Computed values

α-cristobalite SiO₂(101) surface with 4.9 single silanols/nm², etch step (*O)SiF2(CH3) + HCl(g) → *OH + SiClF2(CH3)(g) (HCl breaking the last Si-O back bond), 1.63 nm² cell / r2SCAN+rVV10 / vacuum-referenced highest occupied eigenvalue of the slab prior to the step -8.14 eV / lowest unoccupied level of the slab relative to the vacuum level before reaction -1.44 eV / highest occupied energy level of the slab relative to vacuum after the reaction step and removal of any gaseous product -8.31 eV / slab LUMO energy vs. vacuum after reaction, with any gas-phase product removed -1.60 eV